crystal  space group  theory  result
orthorhombic SnGe3  Cmcm, #63  HSE06 hybrid DFT  calculated band gap 0.00 eV
tetragonal Ti2AgCu  P4mm, #99  PET-OMat-S (machine-learned potential)  volume 15.7 Å³ per atom